{"compound": "cubic TaBe", "space_group": "Pm-3m, No. 221", "method": "DFT (PBE)", "volume [Å³/atom]": 13.4}
{"compound": "rhombohedral AcMoO3", "space_group": "R-3c, No. 167", "method": "DFT (r2SCAN)", "computed band gap [eV]": 1.73}